InSbS3 [C2/m, monoclinic], two-dimensional crystal, 1 monolayer by rVV10 -> direction-averaged hole mass mh (harmonic mean) 0.858 mₑ
SrPb2Te2Se [C2, monoclinic] by DFT-PBEsol (remark: doubtful) -> direction-averaged hole mass mh (harmonic mean) 0.214 mₑ
Hg2Zn3Se3Te2 [Cm, monoclinic] by DFT-r2SCAN (remark: doubtful) -> direction-averaged hole mass mh (harmonic mean) 0.125 mₑ
ordered Mg0.5Hg0.5Te [Pmn21, orthorhombic] by WC -> direction-averaged hole mass mh (harmonic mean) 0.198 mₑ